DFT results

r2SCAN+rVV10 predicts that a surface O atom (bonded to 2 Al; accepting an H bond from N; 2.4 Å below the adsorbate-free surface's top heavy atom) beside reacted W(NtBu)2(NMe2)2 (turned into C12H31N4W (with H from the slab, on O)) on OH-terminated amorphous Al2O3 (7.2 OH nm⁻²) (surface coverage 0.45 nm⁻²) (remark: one small patch, and a learned potential made the glass; the surface is metastable, as it has a lower form; other products may be lower) has a length of the shortest oxygen–aluminum bond of 1.74 Å, a longest O–Al bond length of 1.79 Å and a H···acceptor distance of the hydrogen bond accepted from N of 1.81 Å. RPBE + defect scattering theory gives cubic intermetallic Al3Lu [Pm-3m] (remark: not checked against measurements; this defect holds the excess only below a site fraction of about 8e-07 at 400 °C) a vacancy resistivity per at.% of Lu in excess of stoichiometry, dilute limit, for vacant Al sites of 45.6 μΩ-cm. r2SCAN+rVV10//rev-vdW-DF2 gives *CH2CHC → *CHCHC + *H on theta-CuAl2(001) (Al-terminated) (remark: the same calculation in rev-vdW-DF2 missed its lab check) an energy barrier for the surface reaction from the adsorbed initial state of 1.45 eV. r2SCAN+rVV10 on rescaled r2SCAN geometries predicts that S trapped at a vacancy of Al in NiAl [Pm-3m] (remark: not checked against measurements; the lone vacancy reconstructs, with one Ni atom moved from its own site to a site of Al) has a log10 of the vacancy concentration per host atom required to trap 50% of the S at 100 °C of -53.1, a log10 of the vacancy concentration per host atom required to trap 50% of the S at 400 °C of -29.5 and a log10 of the vacancy concentration per host atom required to trap 50% of the S at 800 °C of -18.6. ωB97M-V//ωB97X-D3(BJ) predicts that gaseous c-Si5H10 (name: cyclopentasilane) has a silicon 3p content of the orbital vacated by vertical electron removal of 86 %, a hydrogen 1s content of the orbital vacated by vertical electron removal of 8 %, a weight of the vertical-ionisation hole orbital outside the span of the occupied free-atom shells of 5 % and a root-mean-square orbital radius r_rms of the electron removed by vertical ionization of 2.3 Å. optB88-vdW//rev-vdW-DF2 gives the net deposition reaction Mo(CO)6 (g) + 2 SiH3N(CH3)2 (g) -> MoSi2 (s) + 2 HN(CH3)2 (g) + 6 CO (g) + 2 H2 (g) (remark: this method missed its lab check, putting depositions too far uphill) a ΔEel for the reaction of 4.29 eV, a free energy of reaction, ΔGr, at 200 °C and a partial pressure of 1 bar for each gas of -0.37 eV, a free energy of reaction, ΔGr, at 300 °C and a partial pressure of 1 bar for each gas of -1.28 eV and a free energy of reaction, ΔGr, at 400 °C and a partial pressure of 1 bar for each gas of -2.18 eV. HSE06+D3(BJ)//r2SCAN+rVV10 predicts that a supported W_2 cluster on a single layer of MoSe2 (non-reacted adsorption configuration) (remark: the same calculation in r2SCAN+rVV10 missed its lab check; rests on an intact structure that is metastable against reacting with the surface) has an energy of the heaped or upright form less the flat-lying form of 0.10 eV. PBEsol + Kubo-Greenwood gives a random distribution of Mo on the Al sublattice of cubic intermetallic Mo3Al [Pm-3n] (Al-site fraction 48%, overall site fraction 12.0/100, no phonons, direction-averaged) (remark: not checked against measurements) a residual (zero-temperature) resistivity of 79.4 μΩ-cm and a residual electrical resistivity normalized by defect concentration of 6.6 μΩ cm per % of sites. r2SCAN (VASP) gives Zr on Si's site at the extrinsic stacking fault on (111) in Si [Fd-3m] (charge 0) a Bader charge on Zr at the site closest to the fault plane of 1.3 e, a closest zirconium–silicon contact at the position nearest the plane of the fault of 2.557 Å, an off-center displacement of Zr at the site closest to the fault plane of 1.02 Å, a Q_Bader(Zr), far from the fault of 1.4 e, a minimum Zr–Si distance far from the fault plane of 2.546 Å and an off-center displacement of Zr far from the fault of 0.89 Å. ωB97M-V//ωB97X-D3(BJ) gives the loss of PF3 from IrCl(PF3) to give IrCl in the gas phase (remark: not checked against measurements) a dissociation energy at 0 K of 2.24 eV. scalar-relativistic Hartree-Fock predicts that an isolated neutral Cr–Pd atom pair (head-on impact, CM-frame energies, lowest electronic state obtained) (remark: not checked against measurements) has a turning-point distance for a collision energy of 1000 eV of 0.601 Å and a turning-point distance for a collision energy of 3000 eV of 0.4188 Å. HSE06-D3//r2SCAN+rVV10 predicts that phenol adsorbed on amorphous SiO2 with 4.1 OH per nm² (coverage 0.69 per nm², intact) (remark: the same calculation in r2SCAN+rVV10 missed its lab check; one small patch, and a learned potential made the glass; the surface is metastable, as it has a lower form) has an energy of adsorption, negative when adsorption is favorable of -1.21 eV. DFT (PBEsol) gives polar orthorhombic Hf0.5Zr0.5O2 (space group Pca2₁) ((101) film, 0% biaxial strain, Hf16Zr16O64 SQS cell, single domain, axis 1 = long axis, axis 3 ∥ P (fluorite reference)) (remark: not checked against measurements) an elastic constant C11 of 382 GPa, an elastic constant C22 of 389 GPa, an elastic constant C33 of 377 GPa, an elastic constant C23 of 129 GPa, an elastic constant C13 of 117 GPa and an elastic constant C12 of 151 GPa. HSE06 hybrid DFT gives the V_P–V_Ga pair in zinc-blende GaP (charge +2, spin 1, about Cs symmetry, nucleus: P with 4 Ga at 2.36 to 2.38 Å, 6.61 Å from the atom with the most spin, mean of 2 alike) an integrated spin magnetization in the atom's Voronoi volume of 0.040 electrons, an integrated s spin density inside the atomic PAW sphere of 0.002 electrons and an atomic p spin population ρp (PAW sphere) of 0.025 electrons. r2SCAN+rVV10 with HSE06 band edges predicts that Sc on Mo's site in 2H-MoS2 [P63/mmc] (in the growth that favours it most, with chemical potentials relative to the elements of -5.54 eV for Sc and -2.97 eV for Mo) (remark: an unsure finite-size correction; not checked against measurements) has a defect formation energy ΔHD,q (q = -3, EF = EV) of 5.34 eV. r2SCAN with HSE06 band edges predicts that a Mo_Si center in hafnon (HfSiO4) (under the most favourable growth conditions for the dopant, Δμ_Mo = -2.09 eV and Δμ_Si = -5.05 eV relative to the elemental phases) (remark: not checked against measurements) has an energy of defect formation with the Fermi level at the gap centre of 2.65 eV. PBE0-D3(BJ) predicts that the gas-phase reaction Zr(NMe2)4(NCMe) → Zr(NMe2)4 + MeCN (NCMe: acetonitrile) (remark: not checked against measurements) has a bond dissociation enthalpy at 298 K of 26.9 kJ/mol and a ΔS(298 K, 1 bar) for the reaction of 136 J/(mol K). DFT (PBEsol) predicts that the Σ37 (610)[001] symmetric tilt grain boundary in CsCl-type IrAl (remark: not checked against measurements) has a work of separation per unit area of 4.38 J m-2. ωB97X-D3(BJ) predicts that gaseous Zn(CF3)⁻ (singlet, anion of: (trifluoromethyl)zinc) has a zinc–carbon distance of 2.302 Å. r2SCAN-D4//PBE0-D3(BJ) gives gaseous NiCl2(SMe2) an EBS − ET (broken-symmetry singlet vs triplet) of 33.5 kJ/mol. LAK ΔSCF on r2SCAN geometries predicts that a Ga atom (neighbours O at 1.81, 1.85, 1.85 and 1.99 Å; nearest metal In at 3.05 Å; 2.32 Å from the defect) at an O vacancy (charge +2; the missing O was bonded to 1 In and 2 Ga; nearest metals Ga at 2.3 Å, Ga at 2.4 Å, In at 2.4 Å, Ga at 3.1 Å and Ga at 3.1 Å) in amorphous In-Ga oxide (In:Ga = 2:1) (remark: not checked against measurements; a learned potential made the glass; the structure isn't a minimum in HSE06; includes a lasting rearrangement of the glass; without the cell's charged background, about 0.2 eV higher per unit of positive charge) has a Ga 2p binding energy relative to the average for gallium in the defect-free film of 0.62 eV. r2SCAN + Landauer transport predicts that the L12 Al3Sc(111) / about 10 Å of melt-quenched TiN / L12 Al3Sc(111) junction (the lowest in energy of 3 small samples, listed from the bottom up, close-packed rows parallel, the two leads twinned) (remark: this method missed its lab check on sharp joins of pure metals; a learned potential made the glass; the film has reacted with the leads; it has moments that may be an artifact) has an AR of 5.45 fΩ m², an average reflection probability R of 74.6 % and a Landauer conductance per unit area of 0.1369 ×10¹⁵ S/m². r2SCAN-D4//ωB97X-D3(BJ) predicts that H atom elimination from SnH(NH2)3 upon gas-phase electron capture to leave the Sn(NH2)3⁻ anion (remark: not checked against measurements) has an Eth (thermochemical, 0 K) of 0.90 eV. binary-encounter-Bethe (BEB) theory on Hartree-Fock orbitals with an ωB97M-V threshold predicts that gaseous Ge(CH2SiMe3)Cl3 (name: trichloro(trimethylsilylmethyl)germane) (remark: not checked against measurements) has a maximum total electron ionization cross section σ_max of 25.5 Å² and an incident electron energy at maximum ionization cross section of 72 eV.